Calculated properties

According to LAK, antiperovskite Ba3SnO has a computed bandgap of 0.00 eV.